Calculated properties

compound  space group  case  functional  remark  specific surface energy [J m⁻²]
trigonal GaAlNAs(11-20)  P3m1  7.2 Å slab  PET-OMAD-S (machine-learned potential)  -  0.19
monoclinic W2MoN3 (tungsten molybdenum nitride)  Cm  (0 1 0) slab, 4.3 Å slab  PET-MAD-S 1.6 (machine-learned potential)  -  2.32
beta-SbO2  C2/c  (001) surface, 6.5 Å film  PBE+rVV10L  doubtful: it includes the strain energy of another functional's geometry  1.30
trigonal Sc2AlN3 (scandium aluminum nitride)  P-3m1  (10-10) slab, 5.4 Å slab  PBE  -  2.37
monoclinic Ni-Al compound Ni3Al4(0 0 1)  C2/m  13.7 Å slab  r2SCAN  doubtful: it includes the strain energy of another functional's geometry  1.55
orthorhombic Co-Fe compound CoFe(0 1 0)  Cmme  7.9 Å slab  r2SCAN  doubtful: it includes the strain energy of another functional's geometry  2.46
MnP-type NiGe(1 0 0)  -  10.6 Å slab  PET-OMat-S (machine-learned potential)  -  1.63
hexagonal Gd2O3(0001)  -  17.5 Å slab  r²SCAN+rVV10  doubtful: it includes the strain energy of another functional's geometry  1.09
cubic Pd-Cd compound PdCd3(1 1 1)  Pm-3m  9.6 Å slab  MACE-MPA-0 (machine-learned potential)  -  0.56
trigonal LiCaAlF6 (lithium calcium aluminum fluoride)  P312  (11-20) slab, 10.0 Å slab  PBEsol  -  0.74
trigonal ordered HgSe0.5Te0.5(11-20)  P3m1  4.6 Å slab  PBE  -  0.06
trigonal CaZn2Sb2 (calcium zinc antimonide)  P-3m1  (11-20) slab, 8.8 Å slab  r2SCAN  doubtful: it includes the strain energy of another functional's geometry  0.52